orthorhombic Ag3F7Fe in Cmmm, orthorhombic, Br_F (2-fold site), 14.3% Br / HSE12s (remark: not the ground state) / net spin magnetic moment per cell: 4 μB / largest atomic spin magnetic moment: 4.243 μB